Computed values

Q: What does mBEEF give for a sheet of TaSe2H (R3m) (3 layers) (remark: doubtful)?
A: The electron affinity χ is 3.94 eV.

Q: What does LAK give for the MgTl2SiSe4(100) surface (I-42m) (11.9 Å film)?
A: The electron affinity χ is 4.76 eV.

Task: estimate the HISS result for a 2D sheet of ScInS3 (scandium indium sulfide) (Cmc2_1) (1 layer).
Answer: electron affinity χ 4.02 eV

Q: What does N12-SX give for the (100) surface of YAgSSe (P21) (12.5 Å film)?
A: The electron affinity χ is 3.06 eV.